First-principles data

TiAlO3 (R3c) was studied in optB86b-vdW, where its calculated E_gap equals 0.0 eV.
Within DFT (PBEsol), Hf2PtNiGe2 (R3m) is found to have an electron band mass of 0.79 m₀.
Nb4NiSi (P4/mcc) was studied in RPBE, where its density of states within about 0.4 eV of the Fermi energy equals 0.854 states/eV per atom.
Within DFT-LDA, rhombohedral antimony(11-20) surface (R-3m) (t_film = 4.4 Å) is found to have a density of states within about 0.2 eV of the Fermi energy of 0.302 states/eV per atom.
Within r2SCAN meta-GGA, ZrPtSi2 (Pmn21) (remark: doubtful: it includes the strain energy of another functional's geometry) is found to have a formation enthalpy of -0.7 eV per atom.
Within r2SCAN meta-GGA, ZrTaMo2Si8 (C222) is found to have a density of states within about 0.4 eV of the Fermi energy of 0.311 states/eV per atom.
alpha-quartz silica(0001) surface (t_film = 5.4 Å) was studied in non-SCC DFTB (tight binding), where its E_surf equals 1.6 J/m². In the lab, SiO2 (quartz, P3121) shows a mean surface energy of 0.78 J/m² (powder).
An ultrathin sheet of ScGaS3 was studied in DFT (PBE) (remark: doubtful), where its ionization potential (IP) equals 7.0 eV.
In2TeSe (Pmn21) was studied in MACE-MPA-0+D3(BJ) (machine-learned potential) (remark: without LO-TO splitting), where its highest-frequency Γ mode without LO–TO splitting equals 206 cm^-1.
Within r2SCAN meta-GGA, a neutral titanium-on-tungsten antisite in TiWN2 (Pmm2) (32-atom supercell) (remark: doubtful: the moment doesn't fit the electron count, so bands are partly filled on this k-mesh) is found to have a net μ_spin per cell of 1.022 μB and a largest atomic spin magnetic moment of 0.203 μB.
AgInSSe(11-20) surface (R3m) (t_film = 3.8 Å) was studied in DFT (PBEsol), where its calculated minimum direct band gap equals 2.526 eV.
MoW2O9 (Cmmm) was studied in r2SCAN meta-GGA, where its Γ-point frequency of the computational cell's topmost phonon branch equals 978.9 cm^-1.
Within HSE06@PBE, K3TaSb2O9 (P-3m1) is found to have a calculated widest band gap in the vicinity of the Fermi level of 3.317 eV and a calculated energy separation between the highest filled and lowest empty states of 3.317 eV.
Sc4InN5(010) surface (Immm) (t_film = 6.8 Å) was studied in DFT (PBE), where its E_surf equals 1.0 J/m².
Within DFT (PBE), magnesium metagermanate(100) surface (C2/m) (t_film = 12.4 Å) is found to have an ionization potential (IP) of 7.9 eV.
Within HSE06@PBE, the (100) surface of HfZrO4 (P21) (10.1 Å film) is found to have a calculated E_gap of 5.2 eV.